Computed values

- PbSi₅Ge₆ in P3m1, neutral Pb-on-Si antisite defect (site 4 of 5), 36-atom supercell: HSE D(E) averaged from about 0.4 eV below to about 0.4 eV above EF 0.121 states/eV per atom
- MoCoNi₂Si₅ in I4̄m2, Ti atom occupying a Mo lattice site, 1 in every 5 substituted: MS-B86bl D(E) averaged from about 0.4 eV below to about 0.4 eV above EF 0.388 states/eV per atom
- Ti₃Ir₂Si₃ in Cmcm, neutral vacancy on the Ti sublattice (10-fold site), 48-atom supercell: r²SCAN D(E) averaged from about 0.4 eV below to about 0.4 eV above EF 0.619 states/eV per atom
- Co2ZrSi2 in I4/mmm, Mo substituting for Co, 1 in 10: LDA D(E) averaged from about 0.4 eV below to about 0.4 eV above EF 0.677 states/eV per atom
- MgVF₆ in R3̄, S atom occupying a F lattice site, 1 in every 24 substituted: r²SCAN (remark: doubtful: the cells may differ in a second way, such as a distortion that only some of them made, so their differences needn't come from the stated change) D(E) averaged from about 0.4 eV below to about 0.4 eV above EF 0.092 states/eV per atom
- MgHf5Ir6 in C2/m, Ru substituting for Ir (next to 6 Hf, 4 Ir and 2 Mg), 1 in 12: SCAN+rVV10 D(E) averaged from about 0.4 eV below to about 0.4 eV above EF 0.456 states/eV per atom
- BaMg₂AgIn in I4mm, Zn atom occupying an Ag lattice site, with 20% zinc: MS-PBEl D(E) averaged from about 0.4 eV below to about 0.4 eV above EF 0.687 states/eV per atom
- La₂Pd₄InGe₃ in P4̄m2, neutral interstitial O atom, 30-atom supercell: AM05 D(E) averaged from about 0.4 eV below to about 0.4 eV above EF 0.522 states/eV per atom
- Sr₂MgAu₄Ge₃ in P4̄m2: HSE03 D(E) averaged from about 0.4 eV below to about 0.4 eV above EF 0.359 states/eV per atom
- 3R-NbSe₂, S atom occupying a Se lattice site (site 1 of 2), 1 in every 32 substituted: r2SCAN+SOC (remark: doubtful: the cells may differ in a second way, such as a distortion that only some of them made, so their differences needn't come from the stated change) D(E) averaged from about 0.4 eV below to about 0.4 eV above EF 0.643 states/eV per atom
- Hf4NiAl in I422, Ge substituting for Al, 1 in 4: r²SCAN D(E) averaged from about 0.4 eV below to about 0.4 eV above EF 1.037 states/eV per atom
- Ca₂ScMoO₆ in C2/m: r2SCAN-L D(E) averaged from about 0.4 eV below to about 0.4 eV above EF 0.293 states/eV per atom, spin polarisation in the vicinity of the Fermi level 87.04 %, largest local spin magnetic moment μ_spin 0.829 μ_B
- AgPd5InSb in I4mm: optB86b-vdW D(E) averaged from about 0.4 eV below to about 0.4 eV above EF 0.443 states/eV per atom
- ZrNb2WS8 in Pmm2: rev-vdW-DF2 D(E) averaged from about 0.4 eV below to about 0.4 eV above EF 0.536 states/eV per atom
- WPtAl in I4̄m2, neutral vacancy on the W sublattice (next to 6 Al, 4 Pt and 2 W), 24-atom supercell: HSE D(E) averaged from about 0.4 eV below to about 0.4 eV above EF 0.397 states/eV per atom
- Cu₃AsS₄ in P4̄3m, Se atom occupying an As lattice site, 1 in every 4 substituted: HSE D(E) averaged from about 0.4 eV below to about 0.4 eV above EF 0.172 states/eV per atom
- Mg₆CrS₈ in Fm3̄m: OFR2 D(E) averaged from about 0.4 eV below to about 0.4 eV above EF 0.506 states/eV per atom, spin polarisation in the vicinity of the Fermi level 47.52 %, largest local spin magnetic moment μ_spin 2.662 μ_B
- V₃RhAu in I4mm: GGA-PBEsol D(E) averaged from about 0.4 eV below to about 0.4 eV above EF 0.902 states/eV per atom
- Rh₃NiZn₄ in P4/mmm, Ag atom occupying a Rh lattice site (8-fold site), 1 in every 12 substituted: r²SCAN (remark: doubtful) D(E) averaged from about 0.4 eV below to about 0.4 eV above EF 0.474 states/eV per atom
- rock-salt ZrC, Li atom occupying a Zr lattice site, 1 in every 16 substituted: r²SCAN D(E) averaged from about 0.4 eV below to about 0.4 eV above EF 0.259 states/eV per atom
- Sc₂Pt₄AlSi in Amm2: HSE D(E) averaged from about 0.4 eV below to about 0.4 eV above EF 0.235 states/eV per atom
- YPd₃S₄ in Pm3̄n, P atom occupying a S lattice site, 1 in every 16 substituted: r2SCAN+D3(BJ) D(E) averaged from about 0.4 eV below to about 0.4 eV above EF 0.259 states/eV per atom
- BaPd₈P₂ in C2/m: HSE D(E) averaged from about 0.4 eV below to about 0.4 eV above EF 0.307 states/eV per atom
- HfCrN in P4/nmm: LDA D(E) averaged from about 0.4 eV below to about 0.4 eV above EF 0.515 states/eV per atom